hexagonal Y2InGaO6 (#187)
functional: PBEsol
directionally averaged hole effective mass (harmonic mean): 1.156 mₑ

tetragonal NaAg2PS4 (#121)
functional: LDA
formation energy from the elements: -0.50 eV atom⁻¹